We ran r2SCAN+rVV10 on perovskite-structured SrTiO3 (epitaxial (110) film, +0.5% in-plane biaxial strain, P1 symmetry, axes a_pc ≤ b_pc) (remark: not checked against measurements; functionals disagree on how polar it is; its symmetry isn't settled; omits the quantum motion that keeps real SrTiO3 non-polar) and found that its average polar displacement of Ti along a is 0.028 Å, its polar displacement parallel to b averaged over titanium sites is 0.032 Å and its mean Ti polar displacement along the c axis is 0.068 Å.

We ran GGA-PBEsol on Ba-doped SrTiO3 perovskite (4 Ba replacing Sr per 8 f.u.) (one quasi-random cell, (001) film at -2% biaxial strain, space group P42mc, pseudocubic axes a ≤ b) (remark: not checked against measurements; for one orientation of the dopants; omits the quantum motion that keeps real SrTiO3 non-polar; includes local shifts around the defects) and found that its average polar displacement of Ti along a is 0.000 Å, its polar displacement parallel to b averaged over titanium sites is 0.000 Å and its mean Ti polar displacement along the c axis is 0.184 Å.

We ran GGA-PBEsol on Ba-doped SrTiO3 perovskite (3 Ba replacing Sr per 4 f.u.) (lowest arrangement found, (001) film at -1% biaxial strain, space group Pm, pseudocubic axes a ≤ b) (remark: not checked against measurements; functionals give different space groups; for one orientation of the dopants; omits the quantum motion that keeps real SrTiO3 non-polar; includes local shifts around the defects) and found that its average polar displacement of Ti along a is 0.032 Å, its polar displacement parallel to b averaged over titanium sites is 0.032 Å and its mean Ti polar displacement along the c axis is 0.145 Å.